Computed values

formula & space group & case & method & remark & result \\
\hline
Li2PtH6 & Fm-3m & Pt vacancy & r2SCAN with HSE06 band edges & - & transition level above valence band (+2/0) 3.52 eV; transition level below conduction band (+2/0) 0.38 eV \\
Co$_{6}$Al$_{5}$Ge & Cmmm & neutral missing aluminum atom (VAl), site 2b at 0.5 0 0, Al-rich & DFT (r2SCAN) & ends as Co on Al's site beside a vacancy of Co & defect formation energy 2.62 eV \\
Ag$_{2}$HgGeSeS$_{3}$(110) slab & Cm & a half-occupied layer of Hg termination above S, from the bulk band edges & hybrid DFT (HSE06) & - & ionization potential 5.90 eV \\
ordered zincblende In$_{0.5}$Ga$_{0.5}$As & - & interstitial nitrogen (N$_{\mathrm{i}}$) diffusion, charge state 0, unpaired electrons: 1 & RPA+ on r2SCAN's orbitals & In r2SCAN, at the highest saddle, a mostly filled level lies 0.45 eV above the host's conduction edge, so with that method's gap the defect may not hold this charge there; The program warned of lost_moment & migration barrier (within the (0 0 1) plane) 0.78 eV \\
hexagonal Mn5Si3 & P63/mcm & (0001) surface, ending in half a plane of Mn over Mn3Si3 & DFT (r2SCAN) & - & surface energy 1.79 J/m² \\
Co7Ni & Fm-3m & (110) surface, ending in half a plane of Co over Co3Ni & DFT (r2SCAN) & - & tensile surface stress averaged over directions 2.3 N/m \\
rutile GeO2 & P42/mnm & Si on Ge's site next to a vacancy of Ge & DFT (r2SCAN) & Si_Ge–v_Ge(-4) may not be converged; Si_Ge–v_Ge can rearrange into a lower defect; v_Ge(-4) may not be converged; v_Ge can rearrange into a lower defect & binding energy (positive if they attract) (Si_Ge(0) + v_Ge(-4) → Si_Ge–v_Ge(-4)) 0.22 eV \\
TiAuIn(100) slab & F$\bar{4}$3m & a half-occupied layer of Au termination above TiIn & DFT (r2SCAN) & - & surface energy 1.66 J/m² \\
bixbyite In$_{2}$O$_{3}$ & - & magnesium–aluminum defect pair (MgIn–AlIn) & hybrid DFT (HSE06) & the host may rearrange around Al_In–Mg_In(+1) & binding energy (positive if they attract) (Al_In(+1) + Mg_In(0) → Al_In–Mg_In(+1)) 0.19 eV \\
BaPr2MnS5 & I4/mcm & (001) surface, ending in half a plane of BaMn over 2 S & DFT (r2SCAN) & - & surface energy 0.86 J/m² \\
ZrSiO4 & I41/amd & Al on Zr's site, in the growth that favours it most & r2SCAN with HSE06 band edges & - & formation energy with Fermi level at valence band top (charge +1) 3.17 eV; formation energy with Fermi level at valence band top (charge 0) 3.66 eV; formation energy with Fermi level at valence band top (charge -1) 4.92 eV \\
ErMoO$_{4}$Cl & C2/m & missing erbium atom (VEr), in the growth that favours it most & r2SCAN with HSE06 band edges & further charges may be stable & formation energy with Fermi level at valence band top (charge +1) 5.60 eV; formation energy with Fermi level at valence band top (charge -1) 6.68 eV; formation energy with Fermi level at valence band top (charge -2) 8.51 eV; formation energy with Fermi level at valence band top (charge -3) 10.76 eV \\
BaZrO$_{3}$ & I4/mcm & missing oxygen atom (VO), site 4a at 0 0 0.25 & DD-RSH-CAM & further charges may be stable & transition level above valence band (+2/+1) 4.05 eV; transition level below conduction band (+2/+1) 1.77 eV; transition level above valence band (+1/0) 4.91 eV; transition level below conduction band (+1/0) 0.92 eV \\
Gd$_{2}$SBr$_{2}$ & R$\bar{3}$m & - & r2SCAN+rVV10 & - & net moment 0.00 μB per atom \\
Mg$_{2}$HgS$_{3}$ & Fdd2 & missing sulfur atom (VS), site 16b at 0.01 0.08 0.88, in the growth that favours it most & r2SCAN with HSE06 band edges & further charges may be stable & formation energy with Fermi level at valence band top (charge +2) -0.85 eV; formation energy with Fermi level at valence band top (charge +1) 1.04 eV; formation energy with Fermi level at valence band top (charge 0) 1.84 eV; formation energy with Fermi level at valence band top (charge -1) 4.50 eV; formation energy with Fermi level at valence band top (charge -2) 7.00 eV \\
Sc$_{2}$S$_{3}$(010) slab & C2/m & ScS$_{2}$ termination above Sc$_{2}$S$_{2}$, from the bulk band edges & DFT (r2SCAN) & - & ionization potential 5.63 eV \\
SrRhTeO$_{6}$(0001) slab & P312 & a half-occupied layer of Sr termination above 3 O & DFT (r2SCAN) & - & moment within spheres of topmost atoms (Rh) 0.49 μB \\
o-HfO$_{2}$ & Pca2$_{1}$ & magnesium–magnesium defect pair (MgHf–MgHf) & PBE0 & Mg_Hf–Mg_Hf(-4) may not be converged & binding energy (positive if they attract) (Mg_Hf(-2) + Mg_Hf(-2) → Mg_Hf–Mg_Hf(-4)) -0.67 eV \\
CuAlSeS(010) slab & Cc & AlSeS termination above Cu, from the bulk band edges & DFT (r2SCAN) & - & electron affinity 3.51 eV \\
C$_{11}$H$_{13}$ClN$_{2}$O$_{2}$ & P2$_{1}$ & fluorine incorporated on the oxygen sublattice (FO), site 2a at 0.41 0.21 0.93 & hybrid DFT (HSE06) & - & transition level above valence band (+1/0) 1.28 eV; transition level below conduction band (+1/0) 2.89 eV; transition level above valence band (0/-1) 3.50 eV; transition level below conduction band (0/-1) 0.67 eV \\
orthorhombic Ca$_{2}$Ge(100) slab & - & Ca termination above Ca and 2 Ge, from the bulk band edges & hybrid DFT (HSE06) & - & ionization potential 2.44 eV \\
TlGdTe$_{2}$(10$\bar{1}$4) slab & R$\bar{3}$m & Te termination above TlGd, from the bulk band edges & hybrid DFT (HSE06) & - & ionization potential 4.03 eV \\
TaFeB(0001) slab & P$\bar{6}$2m & Fe$_{3}$B$_{2}$ termination above Ta$_{3}$B and, on the other side, Ta$_{3}$B termination above Fe$_{3}$B$_{2}$ & DFT (r2SCAN) & - & mean surface energy 3.63 J/m²; mean tensile surface stress averaged over directions 2.9 N/m \\
Ba2TiS4 & P21/m & F on S's site, site 4f at -0.01 0.01 0.72 & r2SCAN+rVV10 with HSE06 band edges & further charges may be stable & unpaired electrons (charge +1) 0.00; unpaired electrons (charge 0) 1 \\